DFT results

r2SCAN (VASP, relaxed) run on sulfur dopant replacing silicon at site 1 of plane 1, next to 2 Ti, 2 Ge and 1 Si atoms, at the interface between Si0.5Ge0.5 and amorphous Ti0.50(Si,Ge)0.50 (sample 10) finished: segregation energy E_seg from the bulk = -2.74 eV, shift in the Schottky barrier for electrons = -0.0133 eV, ΔV (doped − undoped) = -2.46 Å^3
PET-MAD (a learned potential, unrelaxed) run on boron impurity occupying silicon site 1 in plane 3, surrounded by 4 Si, at an amorphous Ti0.50Si0.50 contact on silicon (sample 11) finished: segregation energy E_seg from the bulk = -0.26 eV